First-principles data

Compound; System; Theory; Remark; BE(Co 2p3/2) relative to the Fermi edge with single-line experimental calibration [eV]
pristine Co(0001); "surface Co atom (bonded to 9 Co, and to C of the adsorbate; 0.1 Å above the adsorbate-free surface's top heavy atom; one of 3 alike) beside the adsorbed product of the step Mo(CO)6 → Mo(CO)5* + CO*, adsorbed at an areal density of 1.19/nm²"; r2SCAN ΔSCF on r2SCAN+rVV10 geometries; "its lab check passed, but had no case like this; its calibration, in a metal, may not carry over; the product may have lower forms; about the mean of a spin-split line"; 778.31